Computed values

When the (11-20) face of Ga2AlSbAs2 in P3m1 (film thickness 8.2 Å) is calculated with PBE+D3(BJ) (remark: doubtful: it includes the strain energy of another functional's geometry), the γ_surf is 0.74 J/m2.

When the (100) face of TiTaSi4 in Pmma (film thickness 5.3 Å) is calculated with PW91 (remark: doubtful: it includes the strain energy of another functional's geometry), the γ_surf is 1.47 J/m2.

When the (11-20) face of K4ZnP2 in R-3m (film thickness 11.2 Å) is calculated with PET-OMat-S (machine-learned potential), the γ_surf is 0.26 J/m2.

When the (0001) face of CoNi3 in P63/mmc (film thickness 8.0 Å) is calculated with SevenNet-l3i5 (machine-learned potential), the γ_surf is 2.19 J/m2.